Within r2SCAN, Ce5Ho3N8 (space group R-3m) is found to have a M_tot (excl. Ho 4f) of 0.00 μB per formula unit.
VNiGe (space group Pnma) was studied in r2SCAN, where its first-neighbor distance r(Ni–Ge) equals 2.33 Å and its first-neighbor distance r(V–Ge) equals 2.57 Å.
monoclinic Cl2 F1 La1 (space group C2/c) was studied in r2SCAN, where its per-atom electron population of the occupied F(2p) states equals 5.4 and its fluorine 2p band centre (filled states only, valence band top at zero) equals -3.11 eV.
tetragonal Ga3 Ru1 Sc4 (space group P4/mmm) was studied in r2SCAN, where its ΔEf equals -0.69 eV/atom.
Within r2SCAN+rVV10, Cs2TaBr2Cl4 (space group I4/mmm) is found to have an electric field gradient (EFG) Vzz at chlorine nuclei of 7.35 ×10²¹ V/m², an EFG asymmetry parameter η at the Cl site of 0.33, a size of the Cl NMR quadrupolar coupling CQ of 14.5 MHz and a max. NQR freq. (Cl) of 7.39 MHz.
Rb5SbO5 (space group C2) was studied in r2SCAN, where its K/μ equals 2.39, its longitudinal wave speed cL equals 3.20 km s⁻¹, its transverse sound velocity equals 1.66 km s⁻¹, its average elastic wave velocity vm equals 1.86 km s⁻¹, its Debye characteristic temperature equals 199 K and its minimal lattice thermal conductivity (k_min) equals 0.47 W/m-K.
Within r2SCAN, La2Ni3Ir (space group R-3m) is found to have an electronic density of states at the Fermi level N(EF) of 0.71 per eV per atom.
orthorhombic Cu1 F5 Ni1 (space group Immm) was studied in HSE06, where its calculated direct band gap equals 2.57 eV.